DFT results

| crystal | space group | theory | remark | highest phonon wavenumber at q = 0 (without LO–TO splitting) [1/cm] |
|---|---|---|---|---|
| BaSrScNbO6 | Cm | r²SCAN | without LO-TO splitting | 810 |